Simulation summary

HSE06 hybrid DFT gives Ag$_2$MgSiSe$_4$ (Pc, No. 7) a calculated E$_g$ (direct) of 2.37 eV and a bandgap calculated with spin–orbit coupling (SOC) of 2.29 eV.